Computed values

crystal & symmetry & theory & electronic DOS in a window of about ±0.4 eV centered on the Fermi energy [states/eV per atom] \\
\hline
tetragonal PtPd$_{3}$Au$_{2}$ & P4/mmm & r2SCAN & 1.045 \\
WTiMo2S8 & Imm2 & HSE06+D3(BJ) & 0.170 \\